BaTi2SnO6 [R3m] | r2SCANh, of the electrons alone, at long wavelengths | birefringence: 0.232 | refractive index: 2.378
Sm4Si2O7Se3 [I41/amd] | r2SCANh, of the electrons alone, at long wavelengths | birefringence: 0.015 | refractive index: 2.244
WMoO₆ [P2₁/c] | r2SCAN+U, of the electrons alone, at long wavelengths | birefringence: 0.370 | refractive index: 2.314
HfTiSnO₆ [Pna2₁] | r2SCAN, of the electrons alone, at long wavelengths | birefringence: 0.079 | refractive index: 2.223
TiWO₅ [P4/n] | r2SCAN+U, of the electrons alone, at long wavelengths | birefringence: 0.321 | refractive index: 2.194
Zn₂I₅Cl [C2/c] | r2SCANh, of the electrons alone, at long wavelengths | birefringence: 0.610 | refractive index: 2.007
ScAlN₂ [Pna2₁] | r2SCAN, of the electrons alone, at long wavelengths | birefringence: 0.075 | refractive index: 2.315
LiAlTiO₄ [Pnma] | r2SCANh, of the electrons alone, at long wavelengths | birefringence: 0.081 | refractive index: 2.021